DFT results

According to PBEsol ΔSCF on r2SCAN+rVV10 geometries, a surface Al atom (bonded to 3 O, and to C of the adsorbate; 0.3 Å above the adsorbate-free surface's top heavy atom) beside the adsorbed product of the step CCTBA → CO* + C11H10Co2O5* (CCTBA dissociates at its Co-C bond) on bare α-Al2O3 (0001) substrate (coverage 0.73 per nm²) (remark: its lab check passed, but had no case like this; the product may have lower forms) has an Al 2p3/2 binding energy shift relative to the substrate peak of 0.06 eV.

According to PBEsol ΔSCF on r2SCAN+rVV10 geometries, a surface Al atom (bonded to 3 N, and to B of the adsorbate; level with the adsorbate-free surface's top heavy atom) beside reacted B2H6 (rearranged) on clean (10-10) surface of AlN (coverage 1.08 per nm²) (remark: its lab check passed, but had no case like this; other products may be lower) has an Al 2p3/2 binding energy shift relative to the substrate peak of 1.31 eV.

At the PBEsol ΔSCF on r2SCAN+rVV10 geometries level, an Al atom (bonded to H and 2 C, and to 2 O of the surface) of intact adsorbed AlHMe2 on hydroxylated monoclinic HfO2(-111) surface (2.3 terminal OH/nm², 2.3 bridging OH/nm²) (coverage 0.76 per nm²) (remark: not checked against measurements; a bond of the surface opens) shows a core-level Al 2p3/2 binding-energy shift (relative to Al bonded to H and 2 C in gaseous AlHMe2) of -1.78 eV.